We ran r²SCAN+rVV10 on monoclinic H6TeO6 (P21/c) and found that its formation energy is -1.07 eV per atom. Measurements on it find a formation enthalpy of -1298.7 kJ/mol (298 K). When Cu2GeSiAs4 (I-4) is calculated with r²SCAN, the formation energy is -0.03 eV per atom. When rhombohedral Y8NiSe3S4 (R-3m) is calculated with r²SCAN, the formation energy is -1.95 eV per atom. We ran r²SCAN on tetragonal SrAu2Ga2 (P4/nmm) and found that its formation energy is -0.64 eV per atom. We ran r²SCAN+rVV10 on monoclinic C20H14N2 (P21) and found that its formation energy is 0.04 eV per atom. When rhombohedral Y2NiOs3 (R-3m) is calculated with r²SCAN, the formation energy is -0.36 eV per atom. We ran r²SCAN+rVV10 on orthorhombic Ca5As4 (Cmce) and found that its formation energy is -1.37 eV per atom. We ran r²SCAN+U on monoclinic NaFeCr2O8 (C2/m) and found that its formation energy is -1.77 eV per atom.